Crystal & System & Theory & Remark & Result \\
\hline
In2O3 (Ia-3) with Si on 6.25% of the In sites (1.9×10²¹ cm⁻³) & periodic array of neutral dopants, site beside 6 O, at the undoped r2SCAN lattice, site symmetry -3, no spin-orbit coupling & TASK on r2SCAN geometries & not checked against measurements; another form is close in energy, and other methods may prefer it & theoretical average position of the impurity-derived gap band with respect to the valence band top 0.08 eV; theoretical energy of the in-gap impurity band bottom with respect to the valence band edge 0.00 eV; theoretical in-gap impurity band maximum above the valence band edge 0.14 eV; electron occupancy of the impurity band in the bandgap 100 %; weight of the in-gap impurity states on the Si site 0.0 %; contribution of the atoms neighboring Si to the in-gap impurity band 59 % \\
P63mc ZnO containing 2.6×10²¹ cm⁻³ of Ge_Zn substitutional defects (6.25% of Zn sites) & periodically repeated neutral dopants, lattice constants fixed at the undoped r2SCAN values, no SOC & LAK on r2SCAN geometries & not checked against measurements & theoretical average position of the impurity-derived gap band with respect to the valence band top 0.87 eV; theoretical energy of the in-gap impurity band bottom with respect to the valence band edge 0.25 eV; theoretical in-gap impurity band maximum above the valence band edge 1.06 eV; electron occupancy of the impurity band in the bandgap 100 %; weight of the in-gap impurity states on the Ge site 24 %; contribution of the atoms neighboring Ge to the in-gap impurity band 51 % \\
β-Ga2O3:La (C2/m) with [La] = 1.6×10²¹ cm⁻³ (4.17% of the Ga sites) & neutral dopant in a periodic supercell, site coordinated by 6 O, undoped r2SCAN lattice parameters, Cs site symmetry, without SOC & TASK on r2SCAN geometries & not checked against measurements & theoretical average position of the impurity-derived gap band with respect to the valence band top 0.16 eV; theoretical energy of the in-gap impurity band bottom with respect to the valence band edge 0.10 eV; theoretical in-gap impurity band maximum above the valence band edge 0.22 eV; electron occupancy of the impurity band in the bandgap 100 %; weight of the in-gap impurity states on the La site 7 %; contribution of the atoms neighboring La to the in-gap impurity band 55 % \\
R3m InGaZnO4 with 25% of the Ga atoms replaced by B (3.1×10²¹ cm⁻³) & crystal with Ga and Zn in separate layers, periodic array of neutral dopants, at the undoped r2SCAN lattice, site symmetry 3m, no spin-orbit coupling & LAK on r2SCAN geometries & not checked against measurements; the valence band edge is ill-defined & theoretical average position of the impurity-derived gap band with respect to the valence band top 0.20 eV; theoretical energy of the in-gap impurity band bottom with respect to the valence band edge 0.07 eV; theoretical in-gap impurity band maximum above the valence band edge 0.35 eV; electron occupancy of the impurity band in the bandgap 100 %; weight of the in-gap impurity states on the B site 0.0 %; contribution of the atoms neighboring B to the in-gap impurity band 41 % \\